Calculated properties

monoclinic Ti5MoN6 (C2/m) / DFT-PBEsol / modulus of rigidity 185 GPa / Young's modulus (Y) 463 GPa
rhombohedral SrAl2Sb2O7 (R-3) / r²SCAN+rVV10 / modulus of rigidity 31 GPa / Young's modulus (Y) 80 GPa
δ-GaSe (P63mc) / r²SCAN+rVV10 / modulus of rigidity 20 GPa / Young's modulus (Y) 49 GPa
rhombohedral K4MgF6 (R-3c) / r²SCAN+rVV10 / modulus of rigidity 23 GPa / Young's modulus (Y) 57 GPa
trigonal HfTeS (P3m1) / r²SCAN+rVV10 / modulus of rigidity 22 GPa / Young's modulus (Y) 54 GPa
tetragonal Hf2Si (dihafnium silicide) (I4/mcm) / DFT-r2SCAN / modulus of rigidity 109 GPa / Young's modulus (Y) 263 GPa
tetragonal AgIn5Te8 (P-42m) / r²SCAN+rVV10 / modulus of rigidity 14 GPa / Young's modulus (Y) 37 GPa
orthorhombic CaYBiSe4 (Pnma) / r²SCAN+rVV10 / modulus of rigidity 24 GPa / Young's modulus (Y) 64 GPa
Y2FeCrO6 (P21/c) / r²SCAN+U / modulus of rigidity 97 GPa / Young's modulus (Y) 251 GPa
triclinic PdZn7Ge8As12P4 (P1) / DFT-r2SCAN / modulus of rigidity 31 GPa / Young's modulus (Y) 82 GPa
monoclinic BiAuTe (C2/m) / r²SCAN+rVV10 / modulus of rigidity 17 GPa / Young's modulus (Y) 42 GPa
B33 ZrNi (Cmcm) / DFT-r2SCAN / modulus of rigidity 39 GPa / Young's modulus (Y) 107 GPa
Zn4Fe4Rh3TiO16 (P-1) / r²SCAN+U / modulus of rigidity 60 GPa / Young's modulus (Y) 164 GPa
rhombohedral Hf3ZrO (R-3) / DFT-r2SCAN / modulus of rigidity 75 GPa / Young's modulus (Y) 190 GPa
trigonal CrTi2O6 (P-31m) / DFT-PBEsol / modulus of rigidity 135 GPa / Young's modulus (Y) 339 GPa
orthorhombic Y2Pd4Ga3 (Cmce) / DFT-r2SCAN / modulus of rigidity 35 GPa / Young's modulus (Y) 96 GPa
RbRh2Sb2 (I4/mmm) / r²SCAN+rVV10 / modulus of rigidity 27 GPa / Young's modulus (Y) 67 GPa
TiTaTc2 (Fm-3m) / DFT-r2SCAN / modulus of rigidity 106 GPa / Young's modulus (Y) 279 GPa
Mn3FeCo4 (P4/mmm) / DFT-r2SCAN / modulus of rigidity 117 GPa / Young's modulus (Y) 295 GPa
hexagonal La3HfSb5 (P63/mcm) / r²SCAN+rVV10 / modulus of rigidity 38 GPa / Young's modulus (Y) 96 GPa
cubic V7Ge (Pm-3) / DFT-PBEsol / modulus of rigidity 89 GPa / Young's modulus (Y) 231 GPa
cubic Ru2TiSi (Fm-3m) / DFT-r2SCAN / modulus of rigidity 149 GPa / Young's modulus (Y) 377 GPa
rock-salt europium monoxide / r²SCAN+rVV10 / modulus of rigidity 68 GPa / Young's modulus (Y) 168 GPa
orthorhombic W5Pt3 (Cmmm) / DFT-r2SCAN / modulus of rigidity 141 GPa / Young's modulus (Y) 368 GPa